DFT results

Compound	Case	Method	Relative energy vs. the P4mm polymorph [meV/atom]
cubic perovskite lead titanate	optimization started from an orthorhombic Pmmm cell	r2SCAN	21.38